Computed values

| formula | functional | remark | result |
|---|---|---|---|
| C49 ZrSi2(010) on top of rhombohedral ZnGeO3(0001) | r²SCAN+rVV10 | this method failed a lab check: work of separation | interface separation energy 1.72 J m-2 |
| trigonal MgBe2N2(0001) on top of InSe(0001) [P63/mmc] | r²SCAN+rVV10 | - | interface separation energy 0.307 J m-2; shortest nearest-neighbor distance across the interface 2.87 Å; potential step due to the interface dipole -0.00906 eV |
| Fm-3m LaTe(100) on F-43m CdS(110) | r²SCAN+rVV10 | this method failed a lab check: work of separation | interface separation energy 1.02 J m-2 |
| hexagonal Ru(0001) on top of β-BeO2H2(101) | r²SCAN+rVV10 | this method failed a lab check: work of separation | interface separation energy 0.714 J m-2 |
| orthorhombic Sb2Se3(100) on top of tetragonal CuInSe2(110) | r²SCAN+rVV10 | - | interface separation energy 0.288 J m-2; shortest nearest-neighbor distance across the interface 2.54 Å; potential step due to the interface dipole -0.677 eV |
| columbite-type CaNb2O6(110) on top of stannite-type Ag2ZnSnS4(001), fit 2 | r²SCAN+rVV10 | - | interface separation energy 0.459 J m-2; shortest nearest-neighbor distance across the interface 2.27 Å; potential step due to the interface dipole -0.0325 eV |
| cubic YSb(100) on top of chalcopyrite-type ZnSnSb2(100) | r²SCAN+rVV10 | this method failed a lab check: work of separation | interface separation energy 0.471 J m-2 |
| Pbcn Mo2C(101) on P3121 Te(10-10) | r²SCAN+rVV10 | this method failed a lab check: work of separation | interface separation energy 2.88 J m-2 |